DFT results

5-atom Sb cluster supported on H-covered Ru(0001) (one full layer of H, all in fcc hollows), lowest-energy 3D or upright configuration / r²SCAN+rVV10 / shortest Sb-Sb distance within the cluster 2.87 Å / shortest distance to a surface Ru atom 2.60 Å / net Bader charge on the cluster 1.01 e / net Hirshfeld spin moment on the cluster 0.0 μB / adhesion energy against the free cluster frozen in this shape (positive if bound) 5.90 eV
Sb2/Al(111), energetically best arrangement flat on the substrate / r²SCAN+rVV10 / shortest Sb-Sb distance within the cluster 2.99 Å / shortest distance to a surface Al atom 2.70 Å / net Hirshfeld spin moment on the cluster 0.0 μB / adhesion energy against the free cluster frozen in this shape (positive if bound) 4.27 eV
Sb_4 supported on the 0.5 ML (2×1) phase of O chemisorbed in the threefold hollows of W(110), energetically best arrangement flat on the substrate / r²SCAN+rVV10 (remark: the flat form isn't level) / shortest Sb-Sb distance within the cluster 2.86 Å / shortest distance to a surface O atom 2.08 Å / net Bader charge on the cluster 0.33 e / net Hirshfeld spin moment on the cluster 0.0 μB / adhesion energy against the free cluster frozen in this shape (positive if bound) 7.05 eV